First-principles data

DFT-r2SCAN predicts that hafnium on the gallium site near the interface of a-HfO2 on a-InGaZnO4 (within a-InGaZnO4, 6.1 Å beyond interface 1, first shell of 4 O) (remark: one site in one model; shallow levels aren't counted) has a stable charge across the gap of amorphous InGaZnO4 of 1 e.

DFT-HSE06 gives C on the O site near the a-SiO2/a-InGaZnO4 heterointerface (interface model 2) (d_int = 6.6 Å (in a-InGaZnO4, from interface #1)) (remark: one site in one model; shallow levels aren't counted; includes a wider rearrangement of the stack) a stable charge across the gap of amorphous InGaZnO4 of 6 e.

TASK predicts that Al on Ga's site near the interface of amorphous Al2O3 on amorphous InGaZnO4 (4.0 Å into the amorphous InGaZnO4 from interface 1, at a site bonded to 4 O) (remark: one site in one model; shallow levels aren't counted) has a stable charge across the gap of amorphous InGaZnO4 of 0.00 e.